DFT results

crystal  symmetry  theory  remark  result
InTe  C2/m  r²SCAN+D3(BJ)  without LO-TO splitting  maximum zone-center phonon frequency (no LO-TO splitting) 206 cm-1
Rh2MoZr3  P4/mmm  DFT-LDA  doubtful: it includes the strain energy of another functional's geometry  ΔE_f -0.6 eV per atom